Simulation summary

We ran HSE on an Auᵢ center in a-Si₃₃.₃₃O₆₆.₆₇ (mean value for the sites sampled) (remark: this method missed its lab check; a learned potential made the glass; HSE06 spreads holes too much in silica; often inside a band) and found that its Et − EV, vertical transition +1 → +2 is -0.93 eV and its energy separation from the vertical +1 → +2 level up to the conduction band edge is 8.42 eV.